DFT results

Task: estimate the LDA result for Fe7Pt2 in #162 (remark: doubtful: it includes the strain energy of another functional's geometry).
Answer: formation energy from the elements 0.16 eV atom⁻¹

Q: What does rev-vdW-DF2 give for Al4PdNiRu4 in #38 (-1.5% strain along [001], no Poisson relaxation)?
A: The computed Eg is 0.00 eV.

Q: What does r2SCAN give for Sn2TiSr2BaO9 in #156?
A: The volume per atom is 13.1 Å3/atom.

Task: estimate the r²SCAN+D3(BJ) result for Cs2H4AsP in Imm2.
Answer: εs 8.5

Task: estimate the rev-vdW-DF2 result for AgYS2 in #10.
Answer: computed Eg (direct) 1.891 eV

Q: What does HSE06 give for CrSc2N3 in #139 (remark: not the ground state)?
A: The elastic modulus C44 is 175.8 GPa, the largest single-site spin moment (m_max) is 2.658 μB, the Poisson's ratio (Hill) is 0.187, the polycrystalline longitudinal elastic wave velocity vl is 9.844 km s⁻¹, the S-wave velocity of the polycrystalline material is 6.109 km s⁻¹ and the elastic-constant Debye temperature TD is 914.4 K.

Q: What does PET-MAD-S 1.6 (machine-learned potential) give for CdPbSe2 in #166 (+1% strain applied along the [0001] axis)?
A: The volume per atom is 26.1 Å3/atom.

Q: What does PET-OMat-S (machine-learned potential) give for HfNb5 in #12 (-1% strain applied along the [100] axis) (remark: without LO-TO splitting)?
A: The highest-frequency Γ mode without LO–TO splitting is 189 1/cm.

Task: estimate the HISS result for ReK2RbO4 in #82 (at 5 GPa).
Answer: computed Eg 4.38 eV

Q: What does DSH give for Zn3HgSSe3 in #156?
A: The computed Eg (direct) is 1.565 eV.

Task: estimate the MS-PBEl result for PdZr2Sb3 in #115.
Answer: DOS within ~0.2 eV of EF 0.529 states/eV per atom

Q: What does r²SCAN+SOC give for Al3PtTa2 in #156?
A: The DOS within ~0.2 eV of EF is 0.699 states/eV per atom.

Q: What does HSE06 give for Sn2Ru in #140 ((110)-plane biaxial strain: -2%)?
A: The lowest q = 0 optical phonon frequency ν_opt (minus sign if imaginary) is 71.02 1/cm.

Q: What does LDA give for MoAs in #187 (at the lattice parameters of MoP)?
A: The lowest q = 0 optical phonon frequency ν_opt (minus sign if imaginary) is 349.0 1/cm.

Q: What does vdW-DF give for AgCuNb in #194?
A: The DOS within ~0.4 eV of EF is 0.438 states/eV per atom, the Γ-point frequency of the computational cell's topmost phonon branch is 215.3 1/cm and the formation energy referenced to the P6/mmm phases of NbCu2 and NbAg2 is 32.21 meV/atom.

Q: What does LDA give for Ag3BaGe in #107?
A: The volume per atom is 22.1 Å3/atom.